Simulation summary

We ran r2SCAN meta-GGA on YPt2GaGe (P4/nmm) and found that its width of hyperbolic range is 0.00 eV and its mean interband ε2 from 800 to 2500 nm is 35.
We ran r2SCAN meta-GGA on Zn$_{3}$Cu$_{4}$Pt (Pmma) and found that its width of hyperbolic range is 0.00 eV and its mean interband ε2 from 800 to 2500 nm is 48.
We ran r2SCAN meta-GGA on NiCuZn (Imm2) and found that its width of hyperbolic range is 0.00 eV and its mean interband ε2 from 800 to 2500 nm is 27.
We ran r2SCAN meta-GGA on YRh2Ge (P63/mmc) and found that its width of hyperbolic range is 0.00 eV and its mean interband ε2 from 800 to 2500 nm is 50.
We ran r2SCAN meta-GGA on PtPd$_{4}$Sc$_{5}$ (P4/mmm) and found that its width of hyperbolic range is 0.00 eV and its mean interband ε2 from 800 to 2500 nm is 9.6.
We ran r2SCAN meta-GGA on Sn$_{5}$AuAs$_{4}$ (I4/mmm) and found that its width of hyperbolic range is 0.00 eV and its mean interband ε2 from 800 to 2500 nm is 58.
We ran r2SCAN meta-GGA on In$_{6}$Au$_{3}$Sr$_{2}$ (P$\bar{6}$2m) and found that its width of hyperbolic range is 0.00 eV and its mean interband ε2 from 800 to 2500 nm is 48.
When Sn$_{2}$In$_{2}$Mg$_{3}$ (C2/m) is calculated with r2SCAN meta-GGA, the width of hyperbolic range is 0.00 eV and the mean interband ε2 from 800 to 2500 nm is 31.
When Zn$_{5}$Pd$_{2}$Y (Immm) is calculated with r2SCAN meta-GGA, the width of hyperbolic range is 0.00 eV and the mean interband ε2 from 800 to 2500 nm is 55.
We ran r2SCAN meta-GGA on Cu$_{2}$CaGe$_{2}$ (P4/nmm) and found that its width of hyperbolic range is 0.00 eV and its mean interband ε2 from 800 to 2500 nm is 27.
When Ga$_{3}$Ca$_{2}$Si (Pmm2) is calculated with r2SCAN meta-GGA, the width of hyperbolic range is 0.00 eV and the mean interband ε2 from 800 to 2500 nm is 6.7.
We ran r2SCAN meta-GGA on InNb$_{4}$Hf (Cmmm) and found that its width of hyperbolic range is 0.00 eV and its mean interband ε2 from 800 to 2500 nm is 56.